Simulation summary

β-Si3N4(0001) surface with 6.0 NH2/nm² and 6.0 NH/nm², reaction N-H* + BCl3 → N-BCl2* + HCl (first ligand exchange), lateral cell area of 1.50 nm² by rev-vdW-DF2//r2SCAN+rVV10 (remark: r2SCAN+rVV10 missed its lab check on barriers; the saddle may be that of another motion) => E_a (relative to the adsorbed state) 0.85 eV, transition state energy with respect to the isolated reactants -0.68 eV, reverse barrier from the adsorbed products 0.20 eV
Ge(111), with one H on each top Ge atom, etch step (*Ge)3GeH + HF(g) + H2O(g) → (*Ge)2GeHF + *GeH + H2O(g) (HF breaking the Ge-Ge back bond, with H2O as the proton's relay), 1.25 nm² cell by RPBE//r2SCAN+rVV10 (remark: r2SCAN+rVV10 missed its lab check on barriers) => forward barrier from the adsorbed state 2.49 eV, barrier height relative to the separated reactants 2.30 eV, reverse barrier from the adsorbed products 1.42 eV
bare InP(110) surface, reaction Ga (adatom) + In (top layer) → Ga (top layer) + In (adatom) (an adatom's exchange into the top layer), lateral cell area of 1.47 nm² by HSE06-D3(BJ)//r2SCAN+rVV10 (remark: not checked against measurements) => activation energy 1.12 eV, reverse activation barrier E_a(rev) 1.55 eV
amorphous SiO2 surface with an OH density of 4.1 nm⁻², etch step (*O)3SiF + HF(g) → (*O)2SiF2 + *OH (HF breaking the Si-O back bond, with a neighbouring group of the surface as the proton's relay), initial Si site coordination: 1 F at 1.58 Å + 3 O at 1.60/1.61/1.63 Å, A_cell = 1.45 nm² by ωB97M-V//r2SCAN+rVV10 (remark: r2SCAN+rVV10 missed its lab check on barriers; one patch of a glass that a learned potential made; one site of one small amorphous model; the reference surface relaxed to a lower form; the surface is metastable, as it has a lower form) => activation energy E_a, referenced to the adsorbed state 0.94 eV, TS energy relative to separated reactants 0.40 eV, barrier height for the reverse reaction 1.74 eV
clean Ru(0001) surface, reaction CoCp2 → C10H9Co* + H* (by C-H scission; CoCp2 = bis(cyclopentadienyl)cobalt), slab cell with a surface area of 1.01 nm² by optB88-vdW//r2SCAN+rVV10 (remark: r2SCAN+rVV10 missed its lab check on barriers) => activation energy E_a referenced to the adsorbed state 0.27 eV, TS energy relative to separated reactants -1.29 eV
bare C54 TiSi2(001) surface, reaction [C2H3O2]* + Ru(tmm)(CO)3 → [C2H3O2]Ru(tmm)(CO)2* + CO (Ru(tmm)(CO)3 = tricarbonyl(trimethylenemethane)ruthenium) at a full inhibitor layer of acetic acid (bound by AcOH → C2H3O2* + H*; 3.2 per nm²), less one molecule per cell,, slab cell with a surface area of 1.57 nm² by optB88-vdW//r2SCAN+rVV10 (remark: not checked against measurements; an unconfirmed saddle; its electronic state is in doubt; the slab has a lower form) => activation energy E_a referenced to the adsorbed state 1.18 eV
bare Mo(110), reaction HfCp(OMe)3 → Hf(C5H5)(OMe)2* + OMe* (HfCp(OMe)3 = (cyclopentadienyl)trimethoxohafnium), 1.12 nm² cell by RPBE//r2SCAN+rVV10 (remark: r2SCAN+rVV10 missed its lab check on barriers) => activation energy E_a referenced to the adsorbed state 0.53 eV, TS energy relative to separated reactants 0.13 eV
otherwise clean Si(001)-2×1, with one P atom in the nearest like top site that isn't bonded to the site, reaction SiH2* → SiH* + H* (decomposition of an adsorbed fragment; the group's H moves to a surface Si atom that is two bonds from its site) bridging the two atoms of one dimer (Si and Si), 2.36 nm² cell by RPBE//r2SCAN+rVV10 (remark: r2SCAN+rVV10 missed its lab check on barriers) => activation energy 0.76 eV, reverse activation barrier E_a(rev) 0.87 eV